First-principles data

RbBrF6(11-20) surface (R-3m), 11.7 Å thick film / DFT-PBEsol / E_vac − E_VBM 8.43 eV
LiVSi2O6(1 1 0) surface (C2/c), 12.5 Å thick film / DFT (r2SCAN) / E_vac − E_VBM 4.86 eV
Sn5GeS6, 2D sheet / PBE0@PBE (remark: doubtful) / E_vac − E_VBM 5.11 eV
MgZnS2 (Pnma), (001) surface, 20.6 Å film / HISS / E_vac − E_VBM 6.70 eV
Sc3GaN4(0 1 0) surface (C2/m), 7.8 Å thick film / DFT (r2SCAN) / E_vac − E_VBM 3.68 eV
HfZrO4 (I41/amd), (110) surface, 3.6 Å film / N12 / E_vac − E_VBM 5.77 eV
In4GaAsSb4(1 0 0) surface (Imm2), 9.0 Å thick film / r2SCAN+D4 / E_vac − E_VBM 4.75 eV
HfSSe (C2/m), 2D sheet, layer count 5 / rVV10 / E_vac − E_VBM 5.92 eV
CaPS3, neutral calcium vacancy (V(Ca)) in a sheet, calculated in a cell of 40 atoms / hybrid DFT (HSE06) (remark: doubtful) / E_vac − E_VBM 7.31 eV
Cd2OS (I-42d), (110) surface, 5.8 Å film / MS2 / E_vac − E_VBM 5.80 eV
Sr2NF, (001) film, about 13 Å thick, with Cl for the outermost F / SG4 / E_vac − E_VBM 3.02 eV
TaVMo2O11 (R3m), 2D sheet, layer count 2 / r2SCAN+rVV10 (remark: doubtful) / E_vac − E_VBM 9.11 eV
YInI6, neutral yttrium vacancy (V(Y)) in a sheet, calculated in a cell of 32 atoms / hybrid DFT (HSE06) / E_vac − E_VBM 6.92 eV
InGa4NAs4(11-20) surface (R3m), 5.9 Å thick film / DFT (r2SCAN) / E_vac − E_VBM 5.30 eV
Hg2ZnS3(1 0 0) surface (Cmc21), 6.0 Å thick film / DFT (r2SCAN) / E_vac − E_VBM 6.03 eV
o-LuFeO3(1 0 0) surface, 5.5 Å thick film / DFT (r2SCAN) / E_vac − E_VBM 4.77 eV